Simulation summary

reaction of BI2CH3 with HI to form BI3 and CH4 in the gas phase by ωB97X-D3(BJ) -> B-C distance (reacting bond in the first reactant) 1.55 Å, B-C Mayer bond order (reacting bond in the first reactant) 1.23, Hirshfeld charge on the B in the first reactant 0.09 e, H-I distance (reacting bond in the second reactant) 1.61 Å, H-I Mayer bond order (reacting bond in the second reactant) 0.99